Calculated properties

| Compound | Space group | Method | Elastic constant C44 [GPa] | Poisson's ratio (Hill average) |
|---|---|---|---|---|
| PtCuSb | F-43m | DFT-PBEsol | 11.05 | 0.480 |
| Y2Rh4AlGe3 | P-4m2 | PET-OMAD-S (machine-learned potential) | 36.53 | 0.397 |